Simulation summary

Compound, Space group, Case, Functional, Remark, Result
CoCuSn₂ intermetallic, "P3̄m1, #164", -, PET-OMat-S (machine-learned potential), -, energy of formation -0.03 eV/atom
CsLiCu2Br4, I222, -, LDA, -, hole mass (harmonic mean over directions) 1.633 m_e
ZnCd₂HgS₃Se, "Pm, #6", -, r2SCAN+SOC, -, mean electron mass 0.11 m_e
scandium titanium niobium oxide (Sc₂TiNbO₇), "Cm, #8", -, r2SCAN, "doubtful: a missing or small moment may come from starting with too little spin, or none", calculated band gap 0.00 eV
Al5P3As2, Cm, at 2 GPa, r2SCAN, -, volume 21.0 Å³/atom
Rb2AuI, Fm-3m, -, ωB97X, -, calculated smallest direct gap 7.247 eV
Pt₂CuAl₂ intermetallic, "P3m1, #156", -, PET-OMat-S (machine-learned potential), -, energy of formation -0.67 eV/atom
SnSSe, "P3m1, #156", -, HSE06+D3(BJ), -, calculated smallest direct gap 1.786 eV
Cs₂PbClBr₅, "I4mm, #107", -, PET-OMat-S (machine-learned potential), -, energy of formation -1.32 eV/atom
WSn₃S₆Te₂, "P3m1, #156", -, r2SCAN+rVV10, -, volume 23.4 Å³/atom
SrIrGe2, R-3m, -, PBEsol, -, bulk modulus 85 GPa
Sc₂ZnAl₃ intermetallic, "R3̄m, #166", -, PBEsol, -, phonon-limited resistivity at 300 K 21.1 μΩ cm